[DFT (r2SCAN)] ScZr2Cu in P4mm: bandwidth of hyperbolic dispersion = 0.00 eV, average interband dielectric loss factor ε″ over the 800–2500 nm band = 50
[DFT (r2SCAN)] TiMnRu2 in Fm-3m: modulus of rigidity = 105 GPa, tensile modulus = 271 GPa, Poisson's ratio (μ) = 0.29, ρ_calc = 9.06 g/cm3, bulk modulus (K) = 213 GPa, universal elastic anisotropy index = 0.05